Simulation summary

Task: estimate the MACE-MPA-0 (machine-learned potential) result for Sc3Al2Ga2N7 (R3m).
Answer: volume 10 Å³/atom